Cd<sub>2</sub>MgTe<sub>3</sub> [Cc]; HSE06; computed minimum vertical band gap: 2.087 eV; m<sub>h</sub>* (harmonic average over directions): 0.299 mₑ
BeHg<sub>3</sub>S<sub>2</sub>Se<sub>2</sub> [Cmm2]; HLE17; computed minimum vertical band gap: 0.916 eV
Y<sub>2</sub>SeH<sub>4</sub> [R-3m]; PBEsol+SOC; computed minimum vertical band gap: 1.103 eV
GeIBr<sub>2</sub> [C2/m]; HSE06+D3; computed minimum vertical band gap: 3.448 eV; m<sub>h</sub>* (harmonic average over directions): 2.029 mₑ
As<sub>8</sub>SeS<sub>5</sub>Te<sub>6</sub> [Pm]; HSE06+D3(BJ); computed minimum vertical band gap: 0.741 eV
Ga<sub>6</sub>AsSb<sub>5</sub> [C222]; evGW@r2SCAN; computed minimum vertical band gap: 0.917 eV
Sn<sub>2</sub>PbCaO<sub>6</sub> [P4/mmm]; PBEsol; computed minimum vertical band gap: 2.630 eV
ScKSiSe<sub>2</sub>S<sub>2</sub> [P2<sub>1</sub>], cell parameters taken from KYSiSe<sub>2</sub>S<sub>2</sub>; HSE06; computed minimum vertical band gap: 2.972 eV; m<sub>h</sub>* (harmonic average over directions): 1.401 mₑ